{"formula": "zinc oxide (ZnO)", "case": "substitutional Rh on the Zn site (Rh_Zn), charge state 0, 3 unpaired spins, defect concentration 1e20 cm⁻³, isotropic average", "xc": "r²SCAN + T-matrix and Boltzmann transport", "remark": "this method missed its lab check; leaves out scattering by the defect's spin or reorientation", "reduction of the lattice thermal conductivity at 300 K [%]": 35, "added thermal resistivity at 300 K [m K/kW]": 11}
{"formula": "SiH4 on Si-terminated tetragonal WSi2(112) with 7.2 preadsorbed Si atoms/nm²", "case": "lateral cell area: 1.24 nm²", "xc": "optB88-vdW//rev-vdW-DF2", "remark": "the same calculation in rev-vdW-DF2 missed its lab check on clean surfaces", "adsorption energy (negative if bound) [eV]": -0.34, "change in adsorption energy from the clean surface (positive if weaker) [eV]": -0.07}
{"formula": "(Ba, Mo) co-doped monoclinic ZrO2 (P21/c) with 3.12% Ba and 3.12% Mo on the cation sites", "case": "unstressed, disorder represented by a single Zr30BaMoO64 quasirandom cell", "xc": "r2SCAN meta-GGA", "mean static permittivity (at fixed strain)": 22.1, "lowest principal static permittivity (at fixed strain)": 17.8, "middle principal static permittivity (at fixed strain)": 23.3, "highest principal static permittivity (at fixed strain)": 25.2}
{"formula": "hexagonal Ti2AlC", "sg": "No. 194", "case": "vacancy-mediated migration of K, substituting for Al, as a complex with a vacant Al site", "xc": "RPBE on r²SCAN geometries", "remark": "the same calculation in r2SCAN missed its lab check; a structure wasn't relaxed in its final electronic state", "activation energy of diffusion at a fixed vacancy concentration [eV]": 0.47}
{"formula": "HCOOH* decomposition to CHOH* and O* on the (111) face of iridium carrying 3.1 acetylacetonate groups per square nanometer", "case": "1.61 nm² cell, acac: acetylacetonate", "xc": "harmonic transition-state theory on RPBE//rev-vdW-DF2", "remark": "the layer has a lower arrangement that the search missed; counts from the reactant's rearranged layer; the top may be too high, as its layer is in a higher form than the reactant's; the search may have missed a lower arrangement of the layer", "log10 of the reaction probability per collision from the gas (300 °C, if the layer doesn't block it)": -29.7}
{"formula": "tetragonal Ta4N3", "sg": "No. 139", "case": "interstitial Nb atom (Nb_i), vacancy-ordered rock-salt structure", "xc": "RPBE on r²SCAN geometries", "remark": "not checked against measurements", "solution energy (against bulk Nb) [eV]": 8.48}
{"formula": "monoclinic hafnium oxide", "sg": "No. 14", "case": "H-W pair (H_i–W_Hf), spin state with total moment 1 μB for defect charge -2 and 0 μB for defect charge -3", "xc": "HISS", "remark": "such values missed their lab check", "relaxation energy (charge -2, from the geometry of charge -3) [eV]": 0.98, "Huang Rhys factor (charge -2, from the geometry of charge -3)": 28, "effective phonon energy (charge -2, along the -2/-3 configuration coordinate) [meV]": 29, "relaxation energy (charge -3, from the geometry of charge -2) [eV]": 0.95, "Huang Rhys factor (charge -3, from the geometry of charge -2)": 25, "effective phonon energy (charge -3, along the -2/-3 configuration coordinate) [meV]": 31}
{"formula": "antipolar orthorhombic (Pbca) Hf0.5Zr0.5O2 with Ga on 12.5% of the cation sites and compensating vacancies on 3.12% of the O sites", "case": "clamped to the polar phase's (111) plane at +2% biaxial strain, in its own lowest orientation, one quasi-random Hf14Zr14Ga4O62 cell", "xc": "r²SCAN+rVV10", "effective coordination number of Ga": 5.3, "mean bond length of Ga [Å]": 2.015, "effective coordination number of Hf": 6.4, "mean bond length of Hf [Å]": 2.129, "effective coordination number of Zr": 6.6, "mean bond length of Zr [Å]": 2.154}
{"formula": "MoI4 adsorbed on Si-terminated tetragonal MoSi2(112) precovered with 7.3 H per nm²", "case": "1.24 nm² cell", "xc": "RPBE//rev-vdW-DF2", "remark": "the same calculation in rev-vdW-DF2 missed its lab check on clean surfaces; the surface itself rearranges; the layer rearranges into a higher form than its reference, and a lower one may exist; it may split as it lands; an adsorbed state may be short-lived", "change in adsorption energy from the clean surface (positive if weaker) [eV]": 1.70}
{"formula": "4H-SiC", "sg": "P63mc", "case": "S on C's site next to interstitial H, on the quasi-cubic site of C, net spin 0 μB at charge +3 and 1 μB at charge +2", "xc": "HSE06 hybrid DFT", "remark": "a lower electronic state was found; it has rearranged away from the named sites; one charge is never the lowest (negative U); the pair isn't bound at some charges; such values missed their lab check", "relaxation energy (charge +3, from the geometry of charge +2) [eV]": 2.63}
{"formula": "bare Mo(110) surface", "case": "band of the rock of CH3 bonded to O (2 modes per cell) at the reacting site before the step OMe* + H* → MeOH (earlier: MeOH dissociates at a bond to H), A_cell = 1.1 nm²", "xc": "rev-vdW-DF2", "remark": "not checked against measurements", "infrared intensity (per cell, field normal to the surface) [km/mol]": 0.2}
{"formula": "AlN(10-10), with one F on each top Al and one H on each top N", "case": "surface Al atom (bonded to 3 N, and to Cl of the adsorbate; 1.5 Å below the adsorbate-free surface's top heavy atom) beside reacted SiH2Cl2 (split into ClFH2Si (with F from the slab, with no bond to the surface) and Cl (on Al)), surface coverage 1.08 nm⁻²", "xc": "r²SCAN ΔSCF on r²SCAN+rVV10 geometries", "remark": "its lab check passed, but had no case like this; other products may be lower", "core-level Al 2p3/2 binding-energy shift (relative to the substrate's own line) [eV]": 0.35, "initial-state part of the Al 2p3/2 shift (relative to the substrate's own line) [eV]": 0.16, "final-state (screening) part of the Al 2p3/2 shift (relative to the substrate's own line) [eV]": 0.19}
{"formula": "cubic cobalt disilicide (CoSi2)", "sg": "No. 225", "case": "substitutional Bi on the Si site (Bi_Si), chemical-potential range limited by precipitation of the pure elements or by vacancies forming spontaneously, without other compounds as competing phases", "xc": "PBEsol on r²SCAN geometries", "remark": "not checked against measurements", "solution energy (Co-rich, Bi from bulk Bi) [eV]": 2.45, "solution energy (Si-rich, Bi from bulk Bi) [eV]": 3.32}
{"formula": "a-InGaZnO (In:Ga:Zn = 2:2:1) with one O atom replaced by F", "case": "O site, d(O–Zn) = 1.98, 1.99 Å and d(O–In) = 2.13, 2.33 Å in the defect-free cell, EF = E_CBM, chemical potentials from ½F2 and ½O2", "xc": "DD-PBE0", "remark": "a learned potential made the glass; not checked against measurements; one site in one model; includes a lasting rearrangement of the glass", "formation energy (charge +1) [eV]": -0.40}
{"formula": "amorphous InGaZnO_x (In/Ga/Zn molar ratio 2/1/1)", "case": "Ga atom (bonded to 4 O; 3.04 Å from the defect) at an O vacancy with one H 2.3 Å away (charge -1; as H on metal; the missing O was bonded to 1 In and 2 Ga; the metals nearest to the vacant site are Ga at 1.7 Å, In at 1.7 Å, Ga at 2.2 Å, Zn at 3.2 Å and In at 3.2 Å)", "xc": "r2SCAN meta-GGA", "remark": "such values missed their lab check; a learned potential made the glass; it may ionize in a larger cell; metals trap two of the electrons, and in HSE06 such forms are almost never as stable as charge +1", "quadrupole coupling C_Q of ⁷¹Ga [MHz]": 21.9, "field-gradient asymmetry η": 0.62}
{"formula": "α-Al2O3", "sg": "R-3c", "case": "C on O's site next to F on O's site, charge +1, spin 1, about C1 symmetry, nucleus: F with 2 Al at 1.87 to 1.97 Å, part of the defect, 2.74 Å from the atom with the most spin", "xc": "HSE06 hybrid DFT", "remark": "the ground state is unsure", "net spin on the atom (in its Voronoi cell) [electrons]": 0.002, "net p spin on the atom (in its PAW sphere) [electrons]": 0.002}
{"formula": "monoclinic arsenic triselenide (As2Se3)", "sg": "No. 12", "case": "substitutional Bi on the As site (Bi_As), at the 4i position with 3 Se nearest neighbours at 2.47 Å on average", "xc": "r²SCAN+rVV10", "distance from the Bi atom to its nearest neighbour, Se (charge 0) [Å]": 2.71, "displacement of the Bi atom from the lattice site (charge 0) [Å]": 0.30}
{"formula": "amorphous InGaZnO_x (In/Ga/Zn molar ratio 1/3/6)", "case": "O atom (bonded to 2 Ga and 1 Zn; 2.86 Å from the defect) at an O vacancy holding one H (charge +1; as H on metal; the missing O was bonded to 1 Ga and 3 Zn; nearest metals Ga at 1.7 Å, Zn at 2.0 Å, Zn at 2.1 Å, Zn at 2.6 Å and Zn at 3.4 Å)", "xc": "r2SCAN meta-GGA", "remark": "such values missed their lab check; a learned potential made the glass", "quadrupole coupling C_Q of ¹⁷O [MHz]": 4.21, "field-gradient asymmetry η": 0.76}
{"formula": "cubic ScAl", "sg": "No. 221", "case": "substitutional Ni on the Sc site (Ni_Sc)", "xc": "RPBE on r²SCAN geometries", "remark": "not checked against measurements; may not be converged with the cell's size", "solution energy (against bulk Ni and bulk Sc) [eV]": 0.19}
{"formula": "amorphous In-Ga-Zn oxide (In:Ga:Zn = 3:1:1)", "case": "O atom (bonded to 2 In and 2 Zn; to 3 In and 1 Zn without the defect; 3.79 Å from the defect) at an O vacancy (charge +2; the missing O was bonded to 3 In; nearest metals In at 2.4 Å, In at 2.5 Å, In at 3.0 Å, Zn at 3.1 Å and In at 3.2 Å)", "xc": "r2SCAN meta-GGA", "remark": "not checked against measurements; a learned potential made the glass; without the cell's charged background, about 0.2 eV higher per unit of positive charge; with the core hole its sign may differ", "initial-state O 1s binding-energy shift (relative to its element's mean in the defect-free film) [eV]": -0.14, "initial-state O 1s binding-energy shift (relative to the same atom without the defect) [eV]": -0.29}
{"formula": "gaseous In(vinyl)3", "case": "name: trivinylindium", "xc": "binary-encounter-Bethe (BEB) theory on G0W0 levels//ωB97X-D3(BJ)", "remark": "this method missed its lab check", "peak total electron-impact ionization cross section [Å²]": 20.5}
{"formula": "Co substituting for Ir at the coincidence interface of IrAl(110) with O-terminated α-quartz SiO2(0001)", "case": "substituting for Ir 1.7 Å from the interface plane, one solute atom per 1.27 nm², matched at 10:6 surface cells, rotated by 0°, SiO2 strained by 1.4% and -0.6%", "xc": "r2SCAN meta-GGA", "remark": "not checked against measurements; an idealized interface, with no sites tried inside the SiO2; the partner has distorted; the host has moments that may be an artifact", "segregation energy from a substitutional site in bulk IrAl (negative if bound) [eV]": 0.32}
{"formula": "hexagonal niobium diboride (NbB2)", "sg": "No. 191", "case": "Cr_i diffusion", "xc": "optB86b-vdW on r²SCAN geometries", "remark": "not checked against measurements", "migration barrier (within the (001) plane) [eV]": 1.38, "migration barrier (in all three dimensions) [eV]": 2.40, "solution energy at the highest saddle (against bulk Cr) [eV]": 8.27, "energy of the true interstitial above the lowest form, where it takes a host atom's site [eV]": 1.32, "migration barrier as a true interstitial, never resting on a host atom's site [eV]": 0.06}
{"formula": "amorphous ternary oxide containing gallium and zinc in a mole ratio of 1 to 1", "case": "Ga atom (bonded to 4 O; to 5 O without the defect; 2.31 Å from the defect) at an O vacancy with one H 2.2 Å away (charge -1; as H on metal; the missing O was bonded to 1 Ga and 3 Zn; the metals nearest to the vacant site are Zn at 1.5 Å, Zn at 1.9 Å, Zn at 2.1 Å, Ga at 2.3 Å and Ga at 3.4 Å)", "xc": "r2SCAN meta-GGA", "remark": "such values missed their lab check; a learned potential made the glass; the structure isn't a minimum in HSE06; metals trap two of the electrons", "quadrupole coupling C_Q of ⁷¹Ga [MHz]": 29.8, "field-gradient asymmetry η": 0.12}